DFT results

Within HSE06 hybrid DFT, Mn3(AsO4)2 [P4332] is found to have a computed least direct gap of 3.06 eV, a density of 4.77 g/cm³ and an energy above competing phases of 33 meV/atom.

Within HSE06 hybrid DFT, Ni6Ga2O9 [P-31m] is found to have a computed least direct gap of 4.32 eV, a density of 6.52 g/cm³ and an energy above competing phases of 68 meV/atom.

Within HSE06 hybrid DFT, Sr$_5$Te$_2$S$_3$ [R$\bar{3}$m, No. 166] is found to have a computed least direct gap of 2.83 eV and a computed band gap with spin-orbit coupling of 1.75 eV.

Within HSE06 hybrid DFT, Ba$_9$Sb$_2$Te$_6$ [R$\bar{3}$, No. 148] is found to have a computed least direct gap of 1.63 eV.

Within HSE06 hybrid DFT, Sr11As6O2 [P-4m2] is found to have a computed least direct gap of 1.51 eV.

Within HSE06 hybrid DFT, HfZr$_2$O$_6$ [P2$_1$/c, No. 14] is found to have a computed least direct gap of 5.28 eV.

Within HSE06 hybrid DFT, Cd$_2$Zn$_2$PSe$_2$Br [P1, No. 1] is found to have a computed least direct gap of 2.07 eV and a computed band gap with spin-orbit coupling of 2.00 eV.

Ba$_4$GeSe$_2$ [I$\bar{4}$2d, No. 122] was studied in HSE06 hybrid DFT, where its computed least direct gap equals 1.07 eV and its computed band gap with spin-orbit coupling equals 1.03 eV.

Within HSE06 hybrid DFT, Y2Si2O7 [C2/m] is found to have a computed least direct gap of 5.64 eV.

Within HSE06 hybrid DFT, KNaSbAsF$_{10}$ [P$\bar{1}$, No. 2] is found to have a computed least direct gap of 4.89 eV and a computed band gap with spin-orbit coupling of 4.90 eV.

Ba$_{12}$MoSn$_4$P$_{11}$ [P1, No. 1] was studied in HSE06 hybrid DFT, where its computed least direct gap equals 0.73 eV.

Within HSE06 hybrid DFT, potassium lanthanum fluoride [I4$_1$/amd, No. 141] is found to have a computed least direct gap of 9.24 eV.

Within HSE06 hybrid DFT, SrZrN2 [R-3m] is found to have a computed least direct gap of 1.72 eV, a computed band gap with spin-orbit coupling of 1.13 eV, a density of 5.95 g/cm³ and an energy above competing phases of 11 meV/atom.

Within HSE06 hybrid DFT, Ag$_5$CrF$_8$ [P2$_1$/c, No. 14] is found to have a computed least direct gap of 2.42 eV.

MgZn$_2$As$_2$ [P$\bar{3}$m1, No. 164] was studied in HSE06 hybrid DFT, where its computed least direct gap equals 1.48 eV, its computed band gap with spin-orbit coupling equals 0.59 eV, its density equals 5.26 g/cm³ and its energy above competing phases equals -19 meV/atom.

In2Ru2O7 [Fd-3m] was studied in HSE06 hybrid DFT, where its computed least direct gap equals 1.91 eV.

Within HSE06 hybrid DFT, YBiAl$_2$O$_6$ [Pmc2$_1$, No. 26] is found to have a computed least direct gap of 4.81 eV and a computed band gap with spin-orbit coupling of 3.83 eV.

Within HSE06 hybrid DFT, MgAu2F8 [P21/c] is found to have a computed least direct gap of 4.20 eV.

Within HSE06 hybrid DFT, ThP2S6 [P42/m] is found to have a computed least direct gap of 3.66 eV and a computed band gap with spin-orbit coupling of 3.50 eV.

La$_3$ThO$_6$I [Cmcm, No. 63] was studied in r2SCAN meta-GGA, where its computed least direct gap equals 3.36 eV.

Within r2SCANh, SrZr4N6 [P2/m] is found to have a computed least direct gap of 2.43 eV, a computed band gap with spin-orbit coupling of 2.22 eV, a density of 5.51 g/cm³ and an energy above competing phases of 21 meV/atom.

Li11Mg6Al15As4Se8S20 [P-42m] was studied in HSE06 hybrid DFT, where its computed least direct gap equals 3.68 eV and its computed band gap with spin-orbit coupling equals 3.62 eV.

Sc2V3O8 [P-1] was studied in r2SCAN+U, where its computed least direct gap equals 1.15 eV.

TiOsIrGa [F-43m] was studied in r2SCAN meta-GGA, where its computed least direct gap equals 0.40 eV.

KCuPtS$_3$ [P$\bar{3}$1m, No. 162] was studied in HSE06 hybrid DFT, where its computed least direct gap equals 2.06 eV and its computed band gap with spin-orbit coupling equals 1.60 eV.

Within HSE06 hybrid DFT, bismuth vanadate [I4$_1$/acd, No. 142] is found to have a computed least direct gap of 4.11 eV.

Within HSE06 hybrid DFT, Pb$_2$TiO$_6$ [Pbcn, No. 60] is found to have a computed least direct gap of 2.15 eV and a computed band gap with spin-orbit coupling of 2.16 eV.

Within HSE06 hybrid DFT, CaAlCrO4 [Pnma] is found to have a computed least direct gap of 5.07 eV.

monoclinic strontium cobalt tungstate was studied in r2SCAN+U, where its computed least direct gap equals 2.64 eV.

CsRbBa$_3$IrTa$_3$O$_{13}$ [Cmcm, No. 63] was studied in HSE06 hybrid DFT, where its computed least direct gap equals 1.52 eV.

Within r2SCAN meta-GGA, cubic spinel zinc thioaluminate is found to have a computed least direct gap of 2.92 eV.

AgInSi2As4 [I-4] was studied in r2SCAN+rVV10, where its computed least direct gap equals 0.57 eV.